First-principles data

indium titanium vanadium sulfide In₂Ti₂VS₆ (P3̄1m), double counting: fixed, bands: pbesol, kelvin: 600; PBEsol+DMFT at 600 K with a fixed double counting, paramagnetic; DMFT gap in the paramagnetic phase: 0.0 eV; maximum persistent local magnetic moment along one axis in the paramagnetic state (DMFT): 2.35 Bohr magnetons; maximum DMFT instantaneous local moment √⟨m_z²⟩: 2.69 Bohr magnetons
intermetallic NbV₃Cr₄Al₄ (P3̄m1), double counting: fixed, bands: r2scan, kelvin: 600; r²SCAN+DMFT at 600 K with a fixed double counting, paramagnetic; DMFT gap in the paramagnetic phase: 0.0 eV; maximum persistent local magnetic moment along one axis in the paramagnetic state (DMFT): 1.33 Bohr magnetons; maximum DMFT instantaneous local moment √⟨m_z²⟩: 2.40 Bohr magnetons
Sc2VCr2Ge4 (Pnma), j: 0.63, double counting: fixed, bands: pbesol, kelvin: 600; PBEsol+DMFT at 600 K with J = 0.63 eV and a fixed double counting, paramagnetic; DMFT gap in the paramagnetic phase: 0.0 eV; mass enhancement m*/m from DFT+DMFT: 1.64; DMFT Sommerfeld coefficient per mole of formula units: 22.8 mJ/(mol K²); maximum persistent local magnetic moment along one axis in the paramagnetic state (DMFT): 0.87 Bohr magnetons; maximum DMFT instantaneous local moment √⟨m_z²⟩: 2.27 Bohr magnetons
strontium lanthanum nickel nitride SrLa₄Ni₂N₅ (I4/mmm), double counting: fixed, bands: pbesol, kelvin: 600; PBEsol+DMFT at 600 K with a fixed double counting, paramagnetic; DMFT gap in the paramagnetic phase: 0.0 eV; mass enhancement m*/m from DFT+DMFT: 1.81; DMFT Sommerfeld coefficient per mole of formula units: 29.5 mJ/(mol K²); maximum persistent local magnetic moment along one axis in the paramagnetic state (DMFT): 0.38 Bohr magnetons; maximum DMFT instantaneous local moment √⟨m_z²⟩: 1.10 Bohr magnetons
Co2(CN2)N (P-4m2), double counting: fixed, bands: r2scan, kelvin: 600; r²SCAN+DMFT at 600 K with a fixed double counting, paramagnetic; DMFT gap in the paramagnetic phase: 0.0 eV; maximum persistent local magnetic moment along one axis in the paramagnetic state (DMFT): 0.88 Bohr magnetons; maximum DMFT instantaneous local moment √⟨m_z²⟩: 1.75 Bohr magnetons
strontium ruthenium oxide SrRu₃O₉ (P3̄m1), double counting: following, bands: pbesol, kelvin: 600; PBEsol+DMFT at 600 K, paramagnetic; DMFT gap in the paramagnetic phase: 0.0 eV; mass enhancement m*/m from DFT+DMFT: 1.55; DMFT Sommerfeld coefficient per mole of formula units: 28.4 mJ/(mol K²); maximum persistent local magnetic moment along one axis in the paramagnetic state (DMFT): 0.67 Bohr magnetons; maximum DMFT instantaneous local moment √⟨m_z²⟩: 1.82 Bohr magnetons
intermetallic Pt₂NiIn (I4/mmm); PBEsol+DMFT at 600 K with a fixed double counting, paramagnetic; DMFT gap in the paramagnetic phase: 0.0 eV; mass enhancement m*/m from DFT+DMFT: 2.10; DMFT Sommerfeld coefficient per mole of formula units: 15.3 mJ/(mol K²); maximum DMFT instantaneous local moment √⟨m_z²⟩: 1.03 Bohr magnetons; maximum persistent local magnetic moment along one axis in the paramagnetic state (DMFT): 0.50 Bohr magnetons
niobium manganese antimonide NbMnSb (F4̄3m), double counting: fixed, bands: pbesol, kelvin: 600; PBEsol+DMFT at 600 K with a fixed double counting, paramagnetic; DMFT gap in the paramagnetic phase: 0.0 eV; mass enhancement m*/m from DFT+DMFT: 2.61; DMFT Sommerfeld coefficient per mole of formula units: 39.3 mJ/(mol K²); maximum persistent local magnetic moment along one axis in the paramagnetic state (DMFT): 1.17 Bohr magnetons; maximum DMFT instantaneous local moment √⟨m_z²⟩: 2.20 Bohr magnetons
intermetallic NbMn₂ (P6₃/mmc), double counting: fixed, bands: pbesol, kelvin: 600; PBEsol+DMFT at 600 K with a fixed double counting, paramagnetic; DMFT gap in the paramagnetic phase: 0.0 eV; mass enhancement m*/m from DFT+DMFT: 2.27; DMFT Sommerfeld coefficient per mole of formula units: 35.9 mJ/(mol K²); maximum persistent local magnetic moment along one axis in the paramagnetic state (DMFT): 1.37 Bohr magnetons; maximum DMFT instantaneous local moment √⟨m_z²⟩: 2.48 Bohr magnetons
potassium titanium zinc arsenide K₄Ti₂ZnAs₄ (P4̄2m), double counting: fixed, bands: r2scan, kelvin: 600; r²SCAN+DMFT at 600 K with a fixed double counting, paramagnetic; DMFT gap in the paramagnetic phase: 0.0 eV; maximum persistent local magnetic moment along one axis in the paramagnetic state (DMFT): 0.66 Bohr magnetons; maximum DMFT instantaneous local moment √⟨m_z²⟩: 1.62 Bohr magnetons
L12 Fe₃Ge, double counting: fixed, bands: r2scan, kelvin: 600; r²SCAN+DMFT at 600 K with a fixed double counting, paramagnetic; DMFT gap in the paramagnetic phase: 0.0 eV; maximum persistent local magnetic moment along one axis in the paramagnetic state (DMFT): 1.43 Bohr magnetons; maximum DMFT instantaneous local moment √⟨m_z²⟩: 2.14 Bohr magnetons
niobium triselenide (NbSe₃) (P2₁/m); PBEsol+DMFT at 600 K with a fixed double counting, paramagnetic; DMFT gap in the paramagnetic phase: 0.0 eV; mass enhancement m*/m from DFT+DMFT: 1.10; DMFT Sommerfeld coefficient per mole of formula units: 1.6 mJ/(mol K²); maximum DMFT instantaneous local moment √⟨m_z²⟩: 1.68 Bohr magnetons; maximum persistent local magnetic moment along one axis in the paramagnetic state (DMFT): 0.10 Bohr magnetons; vs expt.: band gap 0 eV (a metal, no gap)